Computed values

Crystal  System  Method  Maximum restoring force on TiF [eV/Å]  Δz(TiF) at peak force [Å]  Ejection angle from the surface normal as the TiF clears the surface [degrees]  Lateral KE of the ejected TiF as it comes clear [eV]  Kinetic energy of the TiF group about its centre of mass as it comes free [eV]  Kinetic energy of the substrate when the TiF group clears the surface [eV]
TiN(100) slab, bare before N was replaced by 3 F at 1.4 per nm²  recoil ejection of TiF from the surface, kick along the outward normal to the group TiF as a whole, which has 4 Ti-N and 1 Ti-F bonds to the surface and whose Ti lies 1.79 Å below the highest atom, 0.71 nm² cell at 0 K, one trajectory after a recoil of 8.397 eV  r2SCAN molecular dynamics  3.67  1.21  29  0.23  0.01  0.50